{"formula": "Al3Ba3Rh2", "sg": "Pnma", "xc": "DFT (r2SCAN)", "states at the Fermi level [per eV per atom]": 0.50}